With MACE-MPA-0 (machine-learned potential), we obtain for cubic Cu$_{3}$SbTe$_{4}$ [No. 215] (remark: without LO-TO splitting) a top optical phonon of 157 cm⁻¹.
With r2SCAN+rVV10, we obtain for monoclinic ordered Sc$_{2}$Se$_{2}$Te$_{0.5}$S$_{0.5}$ [No. 12] (remark: doubtful) a mean electron mass of 0.65 electron masses.
With r²SCAN, we obtain for monoclinic ordered HgGaS$_{1.5}$Te$_{0.5}$ [No. 6] an energy of formation of -0.31 eV per atom.
Calculations on rhombohedral TlSiP [No. 160] with OFR2 yield an energy of formation of 0.17 eV per atom.
With OFR2, we obtain for VWMoMn [P42/mmc] an energy of formation of -0.07 eV per atom.
With r2SCAN+rVV10, we obtain for orthorhombic ScGeTe$_{4}$ [No. 36] a longest distance from Sc to its first shell of neighbours of 3.104 Å.
With PET-OMat-S (machine-learned potential), we obtain for monoclinic CaPtP$_{6}$ [No. 12] an energy of formation of -0.44 eV per atom.
With rVV10, we obtain for TaPt3Se8 [C2/m] (+0.8% uniaxial strain along [001]) a volume of 22.8 Å³ per atom.
Calculations on tetragonal ordered Zr$_{0.8}$Ti$_{0.2}$Mg [No. 123] (biaxially strained by +2% in the (001) plane) with r²SCAN yield a density of states within about 0.2 eV of the Fermi level of 0.623 states/eV per atom, an energy relative to the unstrained cell of 3.173 meV/atom and a mean in-plane stress, positive in tension of 1.250 GPa.
Calculations on L12 Cu$_{3}$Ag with r²SCAN yield a Poisson's ratio (Hill average) of 0.348, a longitudinal speed of sound in a polycrystal of 4.679 km/s, a transverse speed of sound in a polycrystal of 2.261 km/s and an elastic Debye temperature of 321.9 K.
With HSEsol, we obtain for orthorhombic Ni$_{5}$In$_{3}$ [No. 65] (biaxially strained by -0.8% in the (010) plane) a calculated band gap of 0.00 eV.
Calculations on monoclinic ScAlTa$_{2}$O$_{8}$ [No. 3] with r²SCAN (remark: doubtful: it includes the strain energy of another functional's geometry) yield an energy of formation of -3.35 eV per atom.
Calculations on monoclinic FeCo$_{2}$Te$_{4}$ [No. 12] with r²SCAN yield a net moment of 0.33 μB per atom.
Calculations on Ti2CoCu [I4/mmm] with LDA yield a density of states within about 0.2 eV of the Fermi level of 1.163 states/eV per atom and a largest spin moment on one atom of 0.000 μB.
With WC, we obtain for rhombohedral PdHgF$_{6}$ [No. 148] (remark: doubtful) a hole mass (harmonic mean over directions) of 2.762 m_e.
Calculations on cubic Ir$_{2}$Si [No. 225] with vdW-DF-cx yield an energy of formation of -0.39 eV per atom.
With r2SCAN-L, we obtain for rhombohedral CuIn$_{2}$PtO$_{6}$ [No. 146] a net moment of 0.10 μB per atom.
Calculations on monoclinic Pt$_{3}$Si ((001) plane strained biaxially by +1.5%, remaining dimensions unchanged) with r²SCAN yield a density of states within about 0.2 eV of the Fermi level of 0.206 states/eV per atom, an energy relative to the unstrained cell of 9.849 meV/atom and a mean in-plane stress, positive in tension of 6.750 GPa.
Calculations on monoclinic ordered La$_{2}$Zr$_{1.5}$Ti$_{0.5}$BiSb [No. 5] with HSE12s yield a density of states within about 0.4 eV of the Fermi level of 0.712 states/eV per atom, a spin polarisation near the Fermi level of -3.57 % and a largest spin moment on one atom of 1.746 μB.
Calculations on orthorhombic ordered Ga$_{0.5}$Al$_{0.5}$P$_{0.5}$As$_{0.5}$ [No. 25] (biaxially strained by +0.75% in the (100) plane) with GGA-PBEsol yield a calculated smallest direct gap of 1.314 eV.
With r²SCAN, we obtain for trigonal ordered Rb$_{0.5}$Cs$_{0.5}$AgTe [No. 164] an energy of formation of -0.78 eV per atom.
With mBEEF, we obtain for cubic Y$_{2}$C$_{3}$ [No. 220] a volume of 14.1 Å³ per atom.
Calculations on hexagonal ordered Ta$_{3}$Ga$_{0.5}$Al$_{0.5}$ [No. 187] with HSE yield a density of states within about 0.2 eV of the Fermi level of 0.881 states/eV per atom.
With r²SCAN, we obtain for hexagonal LiZrPd$_{2}$ [No. 194] an energy of formation of -0.60 eV per atom.